Task: estimate the BEEF-vdW (Quantum ESPRESSO, free layers: 2, k points: 12, layers: 4) result for oxygen on Cu(111).
Answer: E$_{ads}$(O) at 1/4 ML -1.43 eV, incremental adsorption energy of O from 1/4 to 1/2 ML coverage -0.172 eV and Δφ(θ = 1/4 ML) 1.03 eV

Task: estimate the PET-MAD (a learned potential) result for oxygen on Ti_ML/W(110).
Answer: E$_{ads}$(O) at 1/4 ML -6.49 eV, incremental adsorption energy of O from 1/4 to 1/2 ML coverage -6.50 eV, incremental adsorption energy of O from 1/2 to 1 ML coverage -5.79 eV and O–surface stretching frequency at 1/4 ML 496 cm⁻¹